| crystal | case | functional | remark | result |
|---|---|---|---|---|
| a regular O atom (as a self-trapping site) near the interface of amorphous Al2O3 on amorphous InGa3Zn2O8 | 3.8 Å into the amorphous Al2O3 from interface 2, at a site bonded to 2 Al | TASK | one site in one model; one charge is only metastable; the glass itself may hold the carrier; the same calculation in HSE06 missed its lab check | thermodynamic transition level ε(+1/0) relative to the valence band maximum of amorphous InGa3Zn2O8 -0.09 eV |
| W on Ga's site near the interface of amorphous HfO2 on amorphous InGa3Zn2O8 | 0.9 Å into the amorphous InGa3Zn2O8 from interface 2, at a site bonded to 4 O | HSE06 | one site in one model; one charge is only metastable; the glass itself may hold the carrier | thermodynamic transition level ε(+1/0) relative to the valence band maximum of amorphous InGa3Zn2O8 3.27 eV; thermodynamic transition level (+1/0), energy below the conduction band minimum of amorphous InGa3Zn2O8 -0.41 eV; thermodynamic transition level ε(+1/0) relative to the valence band maximum of amorphous HfO2 3.18 eV; thermodynamic transition level (+1/0), energy below the conduction band minimum of amorphous HfO2 2.38 eV |